With DFT (PBEsol), we obtain for Cr₃W₅ (Im3̄m) a lowest zone-centre optic mode frequency (negative when imaginary) of 109.3 cm^-1.
With r2SCAN meta-GGA, we obtain for GeNNa (P6₃mc) a cell volume per atom of 14.1 Å^3/atom.
With HSE06 hybrid DFT, we obtain for GeMoNbTi (P4mm) a cell volume per atom of 15.9 Å^3/atom.
Calculations on O₈PbSnSrTi₂ (Cm) with MACE-MPA-0 (machine-learned potential) yield an E_form of -2.61 eV per atom.
Experimentally, CLi (Immm) has a formation enthalpy of -59.4 kJ/mol for Li2C2 (298 K). Calculations on CLi (Immm) with MACE-MPA-0 (machine-learned potential) yield an E_form of -0.06 eV per atom.
With HSE06 hybrid DFT, we obtain for AlAu₂Pt (I4/mcm) a cell volume per atom of 16.0 Å^3/atom.
With DFT-LDA, we obtain for CsZnCdBO3Cl2 (R3) a cell volume per atom of 23.4 Å^3/atom.
Calculations on CsNaMg2As2 (P4mm) with r2SCAN meta-GGA yield a length of lattice vector a of 4.478 angstrom, a unit cell dimension c of 8.732 angstrom, a calculated density of 3.360 g/cm³, a mean NN distance of 2.939 angstrom and an average distance between As and its 4 nearest neighbours of 2.703 angstrom.
With DFT (PBEsol), we obtain for AgBr₃Sn (P1) a cell volume per atom of 33.9 Å^3/atom.
Calculations on bismuth antimonate (I4₁/a) with vdW-DF2 yield an E_form of -1.31 eV per atom.
With WC, we obtain for AsB₃In₂P₄ (R3m) a D(E) averaged from about 0.2 eV below to about 0.2 eV above EF of 0.192 states/eV per atom.
With r2SCAN meta-GGA, we obtain for CuPt₂Zn (Pmmm) a D(E) averaged from about 0.2 eV below to about 0.2 eV above EF of 0.333 states/eV per atom, a Fermi velocity averaged over the Fermi surface of 7.574 10⁵ m/s, a direction-averaged Drude plasma frequency of 6.934 eV and a direction-averaged ρλ of 9.334 10⁻¹⁶ Ω m².